First-principles data

pyrite-type lead(IV) oxide, +3% uniaxial strain along [001] by r²SCAN => E_strain 4.856 meV atom⁻¹, uniaxial stress (tension positive) 4.212 GPa
Cd3ZnS3Te (space group P3m1), -2% uniaxial strain along [11-20] by Stillinger-Weber (force field) => E_strain 3.188 meV atom⁻¹, uniaxial stress (tension positive) -2.053 GPa
cesium rubidium thallium iodide (Cs2RbTl3I6) (space group C2/m, monoclinic), -3.6% biaxial strain in the (001) plane, other dimensions held by PET-OMat-S (machine-learned potential) => E_strain 10.22 meV atom⁻¹, average of the two in-plane principal stresses (tension taken as positive) -0.966 GPa
intermetallic Au3Cu7 (space group C2/m, monoclinic), +2.4% uniaxial strain along [100] by MACE-MPA-0 (machine-learned potential) => E_strain 2.404 meV atom⁻¹, uniaxial stress (tension positive) 2.215 GPa
C3H3BrN2O3 (space group P21/m, monoclinic), +1% biaxial strain in the (100) plane, other dimensions held by r2SCAN+D3(BJ) => E_strain 0.241 meV atom⁻¹, average of the two in-plane principal stresses (tension taken as positive) 0.320 GPa
intermetallic Co6Fe3Al2In (space group Immm, orthorhombic), -1.5% uniaxial strain along [100] by SevenNet-0 (machine-learned potential) => E_strain 1.318 meV atom⁻¹, uniaxial stress (tension positive) -2.327 GPa
GeO6TaY (space group P312, trigonal), -1% biaxial strain in the (0001) plane by SevenNet-l3i5 (machine-learned potential) => E_strain 2.504 meV atom⁻¹, average of the two in-plane principal stresses (tension taken as positive) -3.171 GPa
intermetallic TiAl3Cu12 (space group Fmm2, orthorhombic), +1% uniaxial strain along [100], other dimensions held by EAM (force field) (remark: doubtful: it relaxed to a cell whose proportions differ from the given one's by over 8%) => E_strain 0.700 meV atom⁻¹, uniaxial stress (tension positive) 1.664 GPa
LN-type zinc metastannate, +1.5% biaxial strain in the (11-20) plane, other dimensions held by PET-OMat-S (machine-learned potential) => E_strain 5.812 meV atom⁻¹, average of the two in-plane principal stresses (tension taken as positive) 5.085 GPa
CsRbH2 (space group P4/mmm), -2.4% biaxial strain in the (110) plane by PET-MAD-S 1.6 (machine-learned potential) => E_strain 3.477 meV atom⁻¹, average of the two in-plane principal stresses (tension taken as positive) -0.946 GPa
AsGa6P2Sb3 (space group P3m1, trigonal), +2% biaxial strain in the (0001) plane, other dimensions held by r²SCAN => E_strain 8.875 meV atom⁻¹, average of the two in-plane principal stresses (tension taken as positive) 2.867 GPa
PX-phase lead titanium oxide, -3.6% uniaxial strain along [001], other dimensions held by r²SCAN => E_strain 14.35 meV atom⁻¹, uniaxial stress (tension positive) -8.574 GPa